HSE run on ZnInGaO4 in R3m, Sr on Ga's site (remark: the host's gap may be too narrow; not checked against measurements) finished: transition level above valence band (0/-1) = 0.74 eV, transition level below conduction band (0/-1) = 2.30 eV
DD-RSH-CAM run on rutile tin(IV) oxide in P4₂/mnm, Sn-site La (remark: less sure for a partly filled d or f shell; a lower state may be missing; the carriers may be the host's own; a charge may not be stable; the host's gap may be too wide; this method missed its lab check) finished: transition level above valence band (+1/0) = 0.99 eV, transition level below conduction band (+1/0) = 3.15 eV
G0W0 from r²SCAN + r²SCAN+rVV10 relaxation energies run on α-germanium(II) selenide in Pnma, Ge-site Ru (remark: less sure for a partly filled d or f shell; a charge may not be stable; not converged with the cell's size; not checked against measurements) finished: transition level above valence band (0/-1) = 1.08 eV, transition level above valence band (-1/-2) = 1.14 eV
dielectric-dependent range-separated hybrid r²SCAN run on an adatom of W on free-standing monolayer 2H-MoTe2 (remark: the defect holds the carrier little better than the perfect sheet does; the same atoms are lower as another defect; a charge is only barely stable; such values missed their lab check) finished: transition level above valence band (0/-1) = 1.79 eV, transition level below conduction band (0/-1) = 0.12 eV, transition level relative to the vacuum level (0/-1) = -3.61 eV
DD-RSH-CAM run on diamond-cubic Ge in Fd-3m, interstitial Zn (remark: an unsure finite-size correction; a charge may not be stable; a lower state may be missing; spin-orbit coupling matters here, and is left out; this method missed its lab check) finished: transition level above valence band (+2/+1) = 0.08 eV, transition level below conduction band (+2/+1) = 0.63 eV
HSE run on cross-layer V_S–V_S divacancy in free-standing monolayer 1T-PtS₂ (remark: the defect holds the carrier little better than the perfect sheet does; an unsure charge correction; such values missed their lab check) finished: transition level above valence band (+2/+1) = -0.20 eV, transition level below conduction band (+2/+1) = 2.89 eV, transition level relative to the vacuum level (+2/+1) = -7.21 eV
DD-r²SCAN run on quartz (silicon(IV) oxide) in P3₂21, O interstitial, net spin 1 μB at charge +1 and 0 μB at charge 0, in a metastable form at charge +1 finished: transition level above valence band (+1/0) = 2.71 eV, transition level below conduction band (+1/0) = 7.87 eV
DD-RSH-CAM run on γ-indium(II) selenide in R3m, N in an interstitial position (remark: a lower state may be missing; this method missed its lab check) finished: transition level above valence band (0/-1) = 0.62 eV, transition level below conduction band (0/-1) = 0.83 eV
r²SCAN with HSE06 band edges + a hydrogenic model with r²SCAN's band mass run on gallium mononitride, Cu in an interstitial position (remark: a lower state may be missing; less sure for a partly filled d or f shell; the host's gap may be too narrow) finished: transition level above valence band (+1/0) = 3.19 eV, transition level below conduction band (+1/0) = 0.03 eV
r²SCAN+rVV10 run on Na_ad on free-standing ML 2H-WS₂ (remark: a shallow level, mostly set by the cell's size; depends on the cell's size; such values missed their lab check) finished: transition level above valence band (+1/0) = 1.58 eV, transition level below conduction band (+1/0) = 0.39 eV, transition level relative to the vacuum level (+1/0) = -4.37 eV
r²SCAN+rVV10 run on C on S's site in free-standing monolayer PdS2 (pentagonal) (remark: such values missed their lab check) finished: transition level above valence band (0/-1) = 1.78 eV, transition level below conduction band (0/-1) = -0.35 eV, transition level relative to the vacuum level (0/-1) = -3.97 eV
HSE run on monoclinic Al3 N4 Y1 in Cm, Y-site Cu, an ordered alloy (remark: less sure for a partly filled d or f shell; the host's gap may be too narrow; this method missed its lab check) finished: transition level above valence band (+2/0) = 0.94 eV, transition level below conduction band (+2/0) = 2.80 eV, transition level above valence band (0/-1) = 1.39 eV, transition level below conduction band (0/-1) = 2.35 eV, transition level above valence band (-1/-2) = 2.92 eV, transition level below conduction band (-1/-2) = 0.82 eV
dielectric-dependent range-separated hybrid r²SCAN run on Ga-for-Sn substitution in a freestanding 1T-phase SnSe₂ monolayer (remark: one charge is never the lowest in HSE06 (negative U); such values missed their lab check) finished: transition level above valence band (+1/0) = 1.33 eV, transition level below conduction band (+1/0) = 1.03 eV, transition level relative to the vacuum level (+1/0) = -5.71 eV, transition level above valence band (0/-1) = 0.95 eV, transition level below conduction band (0/-1) = 1.41 eV, transition level relative to the vacuum level (0/-1) = -6.10 eV
HSE run on S on Mo's site in free-standing monolayer MoS2 (2H) under 2% biaxial tension (remark: such values missed their lab check) finished: transition level above valence band (0/-1) = 1.40 eV, transition level below conduction band (0/-1) = 0.35 eV, transition level relative to the vacuum level (0/-1) = -4.88 eV
rev-vdW-DF2 run on S-for-Hf substitution in a freestanding 1T-phase HfS₂ monolayer (remark: such values missed their lab check) finished: transition level above valence band (+2/0) = -0.67 eV, transition level below conduction band (+2/0) = 1.90 eV, transition level relative to the vacuum level (+2/0) = -7.19 eV, transition level above valence band (0/-2) = 1.33 eV, transition level below conduction band (0/-2) = -0.10 eV, transition level relative to the vacuum level (0/-2) = -5.19 eV
r²SCAN+rVV10 + SOC run on monolayer puckered SnSe (free-standing) containing Bi_Se (remark: an unsure charge correction; such values missed their lab check) finished: transition level above valence band (+2/+1) = -0.22 eV, transition level below conduction band (+2/+1) = 1.52 eV, transition level relative to the vacuum level (+2/+1) = -4.86 eV
DD-r²SCAN run on monoclinic gallium sesquioxide, Ga-site Au, in its lowest form at each charge (remark: not checked against measurements) finished: transition level above valence band (+2/+1) = 1.96 eV, pressure coefficient of the transition level's height above the valence band (+2/+1) = 11 meV/GPa, pressure coefficient of the transition level's depth below the conduction band (+2/+1) = 34 meV/GPa
DD-r²SCAN run on beta-trisilicon tetranitride in P6₃/m, Ag in an interstitial position, in its lowest form at each charge (remark: not checked against measurements) finished: transition level above valence band (0/-1) = 5.41 eV, pressure coefficient of the transition level's height above the valence band (0/-1) = 2 meV/GPa, pressure coefficient of the transition level's depth below the conduction band (0/-1) = 12 meV/GPa
HSE run on anatase (titanium(IV) oxide), Ti-site Li (remark: the host's gap is unsure) finished: transition level above valence band (+2/+1) = 0.79 eV, transition level below conduction band (+2/+1) = 2.89 eV, transition level above valence band (+1/0) = 1.23 eV, transition level below conduction band (+1/0) = 2.45 eV
G0W0 from r²SCAN + r²SCAN+rVV10 relaxation energies run on wurtzite cadmium(II) selenide in P6₃mc, Cd-site Ta (remark: spin-orbit coupling matters here, and is left out; less sure for a partly filled d or f shell; an unsure finite-size correction; not converged with the cell's size; not checked against measurements) finished: transition level above valence band (+3/+2) = 0.91 eV
DD-r²SCAN run on CuAu-I ordered InGaAs₂, Ga on the As site, an ordered alloy, in its lowest form at each charge (remark: not checked against measurements) finished: transition level above valence band (0/-1) = 0.50 eV, pressure coefficient of the transition level's height above the valence band (0/-1) = 12 meV/GPa, pressure coefficient of the transition level's depth below the conduction band (0/-1) = 87 meV/GPa
DD-RSH-CAM run on cubic boron monoarsenide in F-43m, As-site N (remark: a charge may not be stable) finished: transition level above valence band (0/-1) = 1.73 eV, transition level below conduction band (0/-1) = 0.06 eV
dielectric-dependent range-separated hybrid r²SCAN run on Se_ad on free-standing ML 2H-WSe₂ (remark: such values missed their lab check) finished: transition level above valence band (0/-1) = 2.45 eV, transition level below conduction band (0/-1) = 0.13 eV, transition level relative to the vacuum level (0/-1) = -3.32 eV
HSE run on α-aluminum(III) oxide, Al-site Ru, in its lowest form at each charge (remark: not checked against measurements) finished: transition level above valence band (0/-1) = 4.36 eV, pressure coefficient of the transition level's height above the valence band (0/-1) = 10 meV/GPa, pressure coefficient of the transition level's depth below the conduction band (0/-1) = 41 meV/GPa